TaV2Au2 in I4/mmm was studied in DFT-r2SCAN, where its mean atomic volume equals 16.2 Å3/atom. Within DFT-r2SCAN, Y9Pt13 in C2/m is found to have a partial DOS of Y 4d states at EF per eV and Y atom of 0.36 and a partial DOS of Pt 5d states at EF per eV and Pt atom of 0.14. Within DFT-r2SCAN, Ni2CuZn in Cm is found to have a distance between the nearest nickel and copper atoms of 2.47 angstrom, a NN Ni–Ni separation of 2.47 angstrom and a distance between the nearest nickel and zinc atoms of 2.49 angstrom. Within DFT-r2SCAN, rubidium dichromate in P-1 is found to have a ΔEf of -2.03 eV per atom. La3Cu2Si3 in Cmcm was studied in DFT-r2SCAN, where its ΔEf equals -0.66 eV per atom. Within r2SCAN+U+rVV10, Tl6Fe3Br14 in P1 is found to have an energy above the ground-state hull of 24 meV/atom, a density of 5.57 g/cm^3 and a SOC-corrected formation energy of -0.793 eV per atom. CuAlGeS4 in I-4 was studied in r2SCAN shifted to the HSE06 gap, where its refractive index perpendicular to the c axis at 589 nm equals 2.54 and its refractive index n in the crystallographic c direction at λ = 589 nm equals 2.56. Ca2CoNb2O8 in C2/c was studied in r2SCAN+U, where its mean net atomic charge of Ca from Bader analysis equals 1.58 e, its mean net atomic charge of Co from Bader analysis equals 1.47 e, its mean net atomic charge of Nb from Bader analysis equals 2.80 e and its mean net atomic charge of O from Bader analysis equals -1.28 e.